Computed values

Formula	Case	Method	Remark	¹⁷O Fermi contact term [MHz]	Anisotropic ¹⁷O hyperfine coupling constant b (A∥ = a + 2b) [MHz]	Electric quadrupole interaction constant eQV_zz/h of O-17 [MHz]	Integrated spin magnetization in the atom's Voronoi volume [electrons]
alpha-alumina	Ga dopant on an Al site neighboring the Al vacancy, charge 0, spin 3/2, about C1 symmetry, nucleus: O with 3 Al at 1.86 to 1.93 Å, 3.28 Å from the atom with the most spin	DD-PBE0 on HSE06 geometries	a state with opposed spins is lower; the ground state is unsure	-18.0	-42.1	-13.8	0.814
monoclinic hafnium oxide	In dopant on a Hf site neighboring a La dopant on a Hf site, charge -1, spin 1/2, about C1 symmetry, nucleus: O with 1 O at 2.12 Å and 3 Hf at 2.16 to 2.18 Å, with the most spin	PBEsol on HSE06 geometries	this charge is never the stable one	-50.0	-68.8	-5.97	0.434